At the B3LYP-D4/C-PCM level, the second transition state for Al–O bond cleavage in the Al2O3 cluster model AlCl2(H2O)-OAl(OH)2(H2O) by HF and H3O⁺ in aqueous solution (3 further explicit waters, etchant at 1 mol/L, its parts already together, a path on which the metal first binds the new group; at this point: Al-O breaks) shows a Al-O distance (bond to the leaving group) of 2.910 Å and a magnitude of the imaginary frequency of 54 cm-1.
At the ωB97X-D3(BJ) level, the transition state of the gas-phase ligand metathesis of TaH3(CH3O)2 with AlH3 yielding TaH4(CH3O) and AlH2(CH3O) (S = 0 pathway) shows a Al-O distance (forming bond) of 2.30 Å and a Al-O Mayer bond order (forming bond) of 0.24.
At the ωB97X-D3(BJ) level, the gas-phase protolysis Al(C2H5)2(OH) + H2O → Al(C2H5)(OH)2 + C2H6 shows a Al-O distance (new bond in the first product) of 1.70 Å, a Al-O Mayer bond order (new bond in the first product) of 1.22, a Hirshfeld charge on the Al in the first product of 0.65 e, a H-C distance (new bond in the second product) of 1.10 Å and a H-C Mayer bond order (new bond in the second product) of 0.98.
According to ωB97X-D3(BJ), the product complex of the gas-phase ligand exchange Ni(acac)2 + Al(CH3)3 → Ni(acac)(CH3) + Al(acac)(CH3)2 (triplet; acac: acetylacetonate) has a Al-O distance (bond that the reaction forms) of 1.85 Å and a Al-O Mayer bond order (bond that the reaction forms) of 0.61.